Simulation summary

According to r2SCAN, the S_P defect (next to 3 Mo and 3 W) in MoP4TaW2 in P3m1 (1-in-16 replacement) has a substitution energy of 0.75 eV. At the LDA level, Ti substituting for In (next to 3 As and 1 Sb) in In8As7Sb in P-4m2 (1 in 16) (remark: doubtful: it includes the strain energy of another functional's geometry) shows a substitution energy of 0.48 eV. At the r2SCAN level, Lu substituting for Yb in Yb4As3 in I-43d (1 in 16) shows a substitution energy of -1.01 eV. At the r2SCAN+rVV10 level, the Ir_Rh defect (site 2 of 2) in P2Rh2Sr in P3221 (1-in-12 replacement) shows a substitution energy of 0.14 eV. According to WC, the Hg_Cd defect in CdMgP4Si2 in I-4 (1-in-4 replacement) (remark: doubtful: it includes the strain energy of another functional's geometry) has a substitution energy of -0.07 eV. At the r2SCAN level, the Sb_Ta defect in tantalum disilicide in P3212 (1-in-9 replacement) shows a substitution energy of 6.06 eV. At the BLYP level, the Mg_Zn defect (site 3 of 3) in Ca2SrZn9 in C2/m (1-in-27 replacement) (remark: doubtful: it includes the strain energy of another functional's geometry) shows a substitution energy of 0.26 eV. According to r2SCAN+SOC, Pd substituting for Au (site 2 of 2) in ScRhAu2 in I-4m2 (1 in 16) (remark: doubtful: it includes the strain energy of another functional's geometry) has a substitution energy of 0.03 eV. According to PBEsol, the P_O defect (site 2 of 4) in carlfriesite (CaO8Te3) (1-in-16 replacement) has a substitution energy of 3.93 eV. According to PBEsol, the Cd_Si defect (10-fold site) in pentatantalum trisilicide in Fmmm (1-in-12 replacement) has a substitution energy of 2.45 eV. At the OFR2 level, Ti-site vanadium (next to 5 C and 1 N) in CHfNTi in P4mm (1-in-12 replacement) (remark: doubtful: it includes the strain energy of another functional's geometry) shows a substitution energy of 1.34 eV. At the PET-OMAD-S (machine-learned potential) level, the Pb_In defect (site 2 of 5) in AlAs4In5Sb2 in P3m1 (1-in-15 replacement) shows a substitution energy of 1.04 eV.